Crystal  Space group  Case  Functional  Remark  Principal ⁵¹V hyperfine value (smallest in size) [MHz]  Principal ⁵¹V hyperfine value (middle in size) [MHz]  Principal ⁵¹V hyperfine value (largest in size) [MHz]  Core-polarization part of the isotropic ⁵¹V hyperfine coupling [MHz]
zinc-blende Si0.5Ge0.5  #216  vanadium at an interstitial site, an ordered alloy, charge +1, spin 2, about Td symmetry, nucleus: V with 4 Si at 2.51 Å and 6 Ge at 2.80 to 2.82 Å, part of the defect and with the most spin  HSE06  transition-metal guests' couplings missed their lab check; the ground state is unsure; a mean over unlike nuclei or directions; the orbital term is left out, and may be large  -62.8  -62.8  -62.8  -174
4H-SiC  P63mc  C on Si's site next to vanadium (V, which isn't a vacancy) on Si's site, 4H polytype, charge 0, spin 1/2, on the quasi-cubic site of Si and the quasi-cubic site of Si, about C1 symmetry, nucleus: V with 4 C at 1.96 to 1.99 Å, part of the defect and with the most spin  HSE06  transition-metal guests' couplings missed their lab check; the orbital term is left out, and may be large  -98.6  121  -183  -252
beta-Ga2O3  C2/m  vanadium (V, which isn't a vacancy) on Ga's site, charge 0, spin 1, on the Ga site with 6 O at a mean 2.00 Å, about Cs symmetry, nucleus: V with 6 O at 1.95 to 2.09 Å, part of the defect and with the most spin  HSE06  transition-metal guests' couplings missed their lab check; the orbital term is left out, and may be large  -59.9  -143  -174  -239